Computed values

Q: What does DFT-PBEsol give for NiMg3 (space group Pm-3m)?
A: The ΔEf is 0.03 eV/atom.

Q: What does DFT-r2SCAN give for Pt4Ag2Se3S3 (space group P3m1)?
A: The ΔEf is -0.40 eV/atom.

Task: estimate the optB88-vdW result for InGaSe3 (space group R3m) (remark: doubtful: it includes the strain energy of another functional's geometry).
Answer: ΔEf -0.47 eV/atom

Q: What does PET-OMat-S (machine-learned potential) give for Mn2AlAu (space group P4/mmm)?
A: The ΔEf is -0.19 eV/atom.

Task: estimate the DFT-r2SCAN result for TaMn3Pd12 (space group P4/mmm).
Answer: ΔEf -0.43 eV/atom

Q: What does DFT (LDA) give for HfZr3Co4Fe4In4 (space group P-43m) (remark: doubtful: it includes the strain energy of another functional's geometry)?
A: The ΔEf is -0.27 eV/atom.

Task: estimate the DFT-PBEsol result for Ba3As2N (space group P-62m).
Answer: ΔEf -0.80 eV/atom

Task: estimate the DFT-PBEsol result for GdCoPbSi2 (space group Aem2).
Answer: ΔEf -0.43 eV/atom

Q: What does DFT (LDA) give for InGa4Al2P7 (space group R3m) (remark: doubtful: it includes the strain energy of another functional's geometry)?
A: The ΔEf is -0.41 eV/atom.

Q: What does AM05 give for Zr6CBi (space group R-3)?
A: The ΔEf is -0.35 eV/atom.

Task: estimate the PET-OMat-S (machine-learned potential) result for DyCo3B2 (space group P6/mmm).
Answer: ΔEf -0.49 eV/atom

Q: What does AM05 give for La3RhS2 (space group I4/mmm) (remark: doubtful: it includes the strain energy of another functional's geometry)?
A: The ΔEf is -1.55 eV/atom.

Q: What does DFT (LDA) give for Cs2SnF6 (space group Fm-3m) (remark: doubtful: it includes the strain energy of another functional's geometry)?
A: The ΔEf is -2.94 eV/atom.

Q: What does DFT-HSE06 give for a sheet of Sn2PtS6 (remark: doubtful: it includes the strain energy of another functional's geometry)?
A: The ΔEf is -0.44 eV/atom.

Q: What does DFT (LDA) give for MgCdPb2O4 (space group Pmm2) (remark: doubtful: it includes the strain energy of another functional's geometry)?
A: The ΔEf is -1.47 eV/atom.

Task: estimate the DFT-r2SCAN result for PbZn4S3Se2 (space group Imm2).
Answer: ΔEf -0.79 eV/atom